Task: estimate the r2SCAN on HSE06 geometries result for the Ta-Zr pair (Ta(Hf)–Zr(Hf)) in hafnium dioxide [No. 29] (charge -1, spin 1, about C1 symmetry, nucleus: Hf with 7 O at 2.05 to 2.23 Å, 3.42 Å from the atom with the most spin) (remark: hardly checked against measurements for such a metal; the electron may be partly the host's own; the isotropic part lacks core polarization).
Answer: isotropic component of the ¹⁷⁷Hf hyperfine tensor 8.32 MHz and dipolar ¹⁷⁷Hf hyperfine coupling constant T (A∥ = a_iso + 2T) 0.25 MHz